BEEF-vdW run on Ga5Al3P5As3 [Pm, monoclinic], O-for-P substitution (site 5 of 5), substituted fraction x = 1/10 (remark: doubtful: it includes the strain energy of another functional's geometry) finished: ΔE_sub = -1.26 eV
DFT (PBEsol) run on MgBiS2Br [C2/m], (100) surface, 18.9 Å film finished: conduction band minimum below the vacuum level = 3.95 eV
PBEsol+DMFT run on Sn2MnTe4 (100) surface [C2/m, monoclinic], 6.8 Å thick layer finished: largest paramagnetic-state d-shell local moment at long times = 3.708 μB, largest instantaneous d-electron local moment = 3.835 μB
r2SCAN meta-GGA run on WCo2Al (110) surface [P4/mmm, tetragonal], 5.7 Å thick layer finished: WF = 4.76 eV
DFT (PBEsol) run on VMoC [P3m1, trigonal], Re-for-Mo substitution, Re doping level: 11.1% finished: electronic density of states near the Fermi level (within about 0.4 eV) = 0.495 states/eV per atom
DFT (PBEsol) run on Ti6GaN, (11-20) slab, ≈12-Å-thick layer, indices in the ordered crystal's lattice basis finished: lattice parameter a = 5.007 Å, unit-cell edge length b = 6.404 Å, average nearest-neighbor distance = 2.113 Å, thickness between the outermost atoms = 10.50 Å
r2SCAN meta-GGA run on ThPt2 [I4/mmm] finished: atomic volume = 21.1 Å^3/atom
HISS+SOC run on La3AuS6 [P-1], (110) surface, 3.6 Å film finished: conduction band minimum below the vacuum level = 3.86 eV
DFT (PBEsol) run on Sr4TiCoO8 [Cmmm, orthorhombic] finished: lattice parameter a = 5.358 Å, unit-cell edge length b = 12.49 Å, cell parameter along the c axis = 5.354 Å, density ρ = 5.425 g cm⁻³, average nearest-neighbor distance = 2.070 Å, mean separation ⟨d⟩ between strontium and its 9 closest neighbors = 2.630 Å
HSE06 hybrid DFT run on Hf4CoP (101) surface [P4/mcc, tetragonal], 8.1 Å thick layer finished: WF = 3.57 eV
HSE06 hybrid DFT run on K2CdPbO4 [P2/m, monoclinic], neutral antisite Pb on the Cd sublattice, 32-atom supercell finished: calculated energy of the lowest unoccupied state relative to the highest occupied state = 1.178 eV
HSE06 hybrid DFT run on Mg3HfTi2N6 [C2/m, monoclinic], C-for-N substitution (site 2 of 2), substituted fraction x = 1/18 finished: calculated largest energy gap near the Fermi level = 1.320 eV, calculated energy of the lowest unoccupied state relative to the highest occupied state = 0.000 eV